Within HSE06 hybrid DFT, the Be-vacancy pair (Be_Ga–V_Ga) in wurtzite GaN (charge -1, spin 3/2, about C1 symmetry, nucleus: Ga with 4 N at 1.93 to 1.95 Å, 3.93 Å from the atom with the most spin) is found to have a net spin on the atom (in its Voronoi cell) of -0.003 electrons, a net s spin on the atom (in its PAW sphere) of -0.005 electrons, a net p spin on the atom (in its PAW sphere) of -0.011 electrons and a net d spin on the atom (in its PAW sphere) of 0.010 electrons.

thermal ALD of TiSi2 on Si-terminated C49-TiSi2(021) (axes a < c < b) from Ti(N(CH3)2)2Cl2, then SiHCl3, then H2 (doses: 10 Pa for 2 s then 100 Pa for 10 s then 100 Pa for 10 s, with 5 s purges) was studied in a mean-field microkinetic model on optB88-vdW//rev-vdW-DF2 (worse than guessing on published processes) (remark: this model missed its lab check; growth from the precursor alone may be false; the model has no sink for the precursor's carbon, so any that stays limits growth; some by-products' volatility is assumed; no growth of TiSi2, with solid Si3N4 favoured; that may be false, as this functional puts deposition too far uphill), where its net Si growth per cycle (200 °C) equals 0.00 atoms/nm² and its net Ti growth per cycle (200 °C) equals 0.00 atoms/nm².

adsorbed HCl on Al/Ru-terminated RuAl(110) was studied in optB88-vdW//rev-vdW-DF2 (remark: the same calculation in rev-vdW-DF2 missed its lab check on binding energies), where its harmonic free energy of adsorption at 10 Pa (200 °C) equals 0.58 eV, its harmonic free energy of adsorption at 10 Pa (300 °C) equals 0.78 eV and its harmonic free energy of adsorption at 10 Pa (400 °C) equals 0.98 eV.

The Zn-Zn pair (Zn_Al–Zn_Al) in alpha-Al2O3 (R-3c) (in its lowest form at each charge) was studied in DD-r2SCAN (remark: the supercell may bias an open shell's anisotropy; not checked against measurements), where its lowest principal value of the elastic dipole (positive if it expands the crystal) (charge -1, Fermi level at the valence band top) equals 9.3 eV, its middle principal value of the elastic dipole (positive if it expands the crystal) (charge -1, Fermi level at the valence band top) equals 21.6 eV and its highest principal value of the elastic dipole (positive if it expands the crystal) (charge -1, Fermi level at the valence band top) equals 24.3 eV.

Within HSE06 hybrid DFT, Au on Si's site next to S on Si's site in diamond cubic Si (Fd-3m) (charge +1, spin 1, about C3v symmetry, nucleus: Si with 3 Si at 2.33 to 2.34 Å and 1 Au at 2.40 Å, 2.4 Å from the atom with the most spin, mean of 3 alike) (remark: the ground state is unsure; the isotropic part lacks core polarization) is found to have a principal ²⁹Si hyperfine value (smallest in size) of -34.3 MHz, a principal ²⁹Si hyperfine value (middle in size) of -34.5 MHz and a principal ²⁹Si hyperfine value (largest in size) of -80.5 MHz.

Within r2SCAN on HSE06 geometries, F on O's site next to N on O's site in hexagonal La2O3 (P-3m1) (charge -1, spin 1/2, on the O site with 6 La at a mean 2.73 Å and the O site with 4 La at a mean 2.39 Å, about Cs symmetry, nucleus: F with 6 La at 2.73 to 2.87 Å and 5 O at 3.02 to 3.10 Å, part of the defect, 5.04 Å from the atom with the most spin) (remark: this charge is never the stable one; the defect's images may have set the spin's place) is found to have a net spin on the atom (in its Voronoi cell) of 0.013 electrons.

Within r2SCAN molecular dynamics, one impact of a neutral 25 eV Ar atom on clean (111)-oriented aluminum surface (incident along the normal, aimed at a point 0.1 Å from the highest Al atom, on a line that passes 0.10 Å from Al at the top and 1.54 Å from Al 2.5 Å below the top, slab at 0 K, depths below the host's highest atom, negative above it) (remark: one trajectory, not a mean) is found to have a gain in potential energy (at 68.5 fs) of 13.31 eV, a gain in potential energy (at 111.9 fs) of 16.51 eV, a gain in potential energy (at 154.7 fs) of 11.01 eV, a gain in potential energy (at 197.6 fs) of 9.63 eV, a gain in potential energy (at 256 fs) of 6.87 eV and a gain in potential energy (at 283.3 fs) of 7.48 eV.

Within r2SCAN meta-GGA, Tc incorporated on the Hf sublattice in baddeleyite-type HfO2 (charge +3) (remark: such values missed their lab check) is found to have an initial-state O 1s binding-energy shift from the perfect crystal (one atom 1.8 Å from the defect's centre, the lower in value of 2 sorts there) of 2.60 eV, an initial-state O 1s binding-energy shift from the perfect crystal (one atom 1.8 Å from the defect's centre, the higher in value of 2 sorts there) of 2.94 eV, an initial-state O 1s binding-energy shift from the perfect crystal (one atom 1.9 Å from the defect's centre, the lower in value of 2 sorts there) of 1.95 eV, an initial-state O 1s binding-energy shift from the perfect crystal (one atom 1.9 Å from the defect's centre, the higher in value of 2 sorts there) of 2.20 eV, an initial-state O 1s binding-energy shift from the perfect crystal (one atom 2.0 Å from the defect's centre) of 1.64 eV and an initial-state O 1s binding-energy shift from the perfect crystal (one atom 2.2 Å from the defect's centre) of 1.17 eV.

interstitial H near the interface of HfO2 on Si(001) (0.8 Å into the amorphous HfO2 from interface 2, the lower (001) face of Si against HfO2, bonded to 1 O at charge +1, bonded to 2 Hf at charge -1) was studied in HSE06 hybrid DFT (remark: one site in one model; its rebonding leaves an atom further out short of a bond), where its net spin moment (charge state 0) equals 1 μB, its length of the H atom's shortest bond, to Si (charge state 0) equals 1.551 Å, its intrinsic atomic orbital (IAO) charge of the H atom (charge state 0) equals -0.24 e and its largest Hirshfeld spin of one atom, on Si (charge state 0) equals 0.52 μB.

Within binary-encounter-Bethe (BEB) theory on G0W0 levels//ωB97X-D3(BJ), gaseous ZnMe(iPr) (name: isopropyl(methyl)zinc) (remark: not checked against measurements) is found to have a total electron-impact ionization cross section at 10 eV of 0.212 Å², a total electron-impact ionization cross section at 12 eV of 0.689 Å², a total electron-impact ionization cross section at 15 eV of 2.30 Å², a total electron-impact ionization cross section at 20 eV of 5.70 Å², a total electron-impact ionization cross section at 30 eV of 10.6 Å² and a total electron-impact ionization cross section at 50 eV of 14.6 Å².

Within transition-state theory with Eckart tunneling on CCSD(T)//ωB97X-D3(BJ), the gas-phase proton-transfer ligand exchange between MoOF4 and (CH3)2NNH2 forming MoO(CH3N(CH3)NH)F3 + HF (remark: the same calculation in ωB97M-V missed its lab check on rates; overstated, as the saddle lies below the reactants; its basis overbinds saddles with such heavy atoms, so the barrier is probably too low) is found to have a log10 of the rate constant in cm³ molecule⁻¹ s⁻¹ (100 °C, high-pressure limit) of -10.3, a log10 of the rate constant in cm³ molecule⁻¹ s⁻¹ (200 °C, high-pressure limit) of -11.4, a log10 of the rate constant in cm³ molecule⁻¹ s⁻¹ (300 °C, high-pressure limit) of -12.0 and a log10 of the rate constant in cm³ molecule⁻¹ s⁻¹ (400 °C, high-pressure limit) of -12.5.

a single In adatom at a close-packed step of Au(100) was studied in r2SCAN+rVV10 (remark: this method missed its lab check on barriers), where its hopping barrier on the upper terrace equals 0.443 eV, its hopping barrier along the step's foot equals 0.304 eV, its barrier for descending the step by a hop, from its upper edge equals 0.533 eV, its Ehrlich-Schwoebel barrier by a hop (descent saddle less terrace saddle) equals 0.142 eV, its barrier for descending the step by exchange, from its upper edge equals 0.452 eV and its Ehrlich-Schwoebel barrier by exchange (descent saddle less terrace saddle) equals 0.061 eV.

solid Pt(cod)(C4F9)2 (C4F9 has SMILES F[C-](F)C(F)(F)C(F)(F)C(F)(F)F) (molecular crystal, space group P-1, 4 formula units per primitive cell) was studied in rev-vdW-DF2 (remark: this method missed its lab check on differences between like compounds; this functional's sublimation energies depend on the pseudopotentials), where its static sublimation energy (no vibrations) equals 133.5 kJ/mol, its sublimation enthalpy at 298 K (estimated as the static energy minus 2RT) equals 128.5 kJ/mol, its energy to separate the crystal into unrelaxed molecules equals 145.5 kJ/mol and its energy change of a free molecule on relaxing from its shape in the crystal equals -12.0 kJ/mol.

Within ωB97X-D3(BJ), the product complex of the gas-phase protolysis Nb((CH3)3CN)(N(CH3)2)3 + (CH3)3CNH2 → Nb((CH3)3CNH)((CH3)3CN)(N(CH3)2)2 + HN(CH3)2 (singlet) is found to have an entropy at 298 K and 1 bar relative to the separated reactants of -191.7 J/(mol K) and a total Hirshfeld charge on the first reactant's atoms of 0.12 e.

Within PBEsol ΔSCF on r2SCAN+rVV10 geometries, a Co atom (in C5H5Co; bonded to 5 C, and to 4 Mo of the surface) of the adsorbed product of the step CoCp2 → Co(C5H5)* + C5H5* on bare (110)-oriented molybdenum surface (coverage 0.89 per nm²) (remark: not checked against measurements; the product may have lower forms; less sure for a transition metal in a compound) is found to have a core-level Co 2p3/2 binding-energy shift (relative to Co bonded to 7 C in gaseous CoCp(CO)2, after adding the adsorbate-free surface's work function) of -3.06 eV.

interstitial H in amorphous In-Mg-O with an In/Mg atomic ratio of 5/1 (145-atom sample no. 3) was studied in r2SCAN + transition-state theory (remark: a learned potential made the glass; not checked against measurements), where its ratio of the proton's diffusivity to the deuteron's (at 100 °C) equals 1.4, its ratio of the proton's diffusivity to the deuteron's (at 200 °C) equals 1.4, its ratio of the proton's diffusivity to the deuteron's (at 300 °C) equals 1.4 and its ratio of the proton's diffusivity to the deuteron's (at 400 °C) equals 1.4.